DFT results

1. triclinic In6Cd3Mg2 (space group P-1, triclinic), Cl_i: r2SCAN (remark: with the framework broken) binding energy of one added Cl atom 1.52 eV
2. tetragonal In2ZnGeN4 (space group I-42m, tetragonal), Cl_i: r2SCAN (remark: with the framework broken) binding energy of one added Cl atom -3.42 eV
3. tetragonal PdNi2Nb8Sb4 (space group I-42m, tetragonal), Cl_i: r2SCAN (remark: with the framework broken) binding energy of one added Cl atom -1.45 eV
4. Zr3N (space group R-3c), interstitial Cl: r2SCAN binding energy of one added Cl atom 0.93 eV, volume that one added Cl atom takes up 12.0 Å³, change of the cell's net moment with one Cl atom added 0.00 μB
5. Zr2TiN2 (space group C2/m), interstitial Cl: r2SCAN (remark: with one N atom pushed out of its site, with the framework broken) binding energy of one added Cl atom -1.03 eV
6. orthorhombic Rh5W (space group Cmmm, orthorhombic), Cl_i: r2SCAN binding energy of one added Cl atom -4.33 eV, volume that one added Cl atom takes up 20.3 Å³, change of the cell's net moment with one Cl atom added 0.00 μB
7. monoclinic Sn2Pt3Sb4 (space group Pm, monoclinic), Cl_i: r2SCAN (remark: with the framework broken) binding energy of one added Cl atom -1.18 eV
8. cubic ordered In0.875Al0.125P (space group F-43m, cubic), Cl_i: r2SCAN+rVV10 (remark: may include the filling of a band) binding energy of one added Cl atom -1.94 eV
9. monoclinic NbMgLa2O6 (space group P2_1/c, monoclinic), Cl_i: r2SCAN (remark: with one O atom pushed out of its site, with the framework broken) binding energy of one added Cl atom -0.91 eV
10. Mn3Sn2Ge (space group P6/mmm), interstitial Cl: r2SCAN binding energy of one added Cl atom -0.64 eV, volume that one added Cl atom takes up 19.3 Å³, change of the cell's net moment with one Cl atom added 2.94 μB
11. cubic Cu3Ni (space group Pm-3m, cubic), Cl_i: BEEF-vdW binding energy of one added Cl atom -3.24 eV, volume that one added Cl atom takes up 27.8 Å³, change of the cell's net moment with one Cl atom added 0.00 μB
12. orthorhombic GaTi4N2 (space group Cmcm, orthorhombic), Cl_i: r2SCAN (remark: with one N atom pushed out of its site, with the framework broken) binding energy of one added Cl atom -2.74 eV
13. tetragonal Ta2HfN (space group P4/nmm, tetragonal), Cl_i: r2SCAN (remark: with one N atom pushed out of its site, sensitive to the k-mesh, with the framework broken) binding energy of one added Cl atom -0.80 eV
14. monoclinic Zr5N6 (space group C2/m, monoclinic), Cl_i: r2SCAN (remark: with the framework broken) binding energy of one added Cl atom -2.05 eV
15. orthorhombic Ir2Fe (space group Immm, orthorhombic), Cl_i: r2SCAN binding energy of one added Cl atom -5.42 eV, volume that one added Cl atom takes up 21.2 Å³, change of the cell's net moment with one Cl atom added 2.13 μB
16. orthorhombic TaHfC (space group Pnma, orthorhombic), Cl_i: r2SCAN binding energy of one added Cl atom -1.36 eV, volume that one added Cl atom takes up 12.2 Å³, change of the cell's net moment with one Cl atom added 0.00 μB
17. cubic In2Zr6N (space group Fm-3m, cubic), Cl_i: r2SCAN binding energy of one added Cl atom 1.23 eV, volume that one added Cl atom takes up 20.6 Å³, change of the cell's net moment with one Cl atom added -7.96 μB
18. Cr3Si-type Nb3Si, Cl_i: r2SCAN binding energy of one added Cl atom -2.76 eV, volume that one added Cl atom takes up 22.5 Å³, change of the cell's net moment with one Cl atom added 0.00 μB
19. orthorhombic ordered InAs0.75P0.25 (space group Pmm2, orthorhombic), Cl_i: r2SCAN+rVV10 (remark: may include the filling of a band) binding energy of one added Cl atom -1.24 eV
20. monoclinic GaSi3C3N (space group Pm, monoclinic), Cl_i: r2SCAN (remark: may include the filling of a band, with the framework broken) binding energy of one added Cl atom -8.62 eV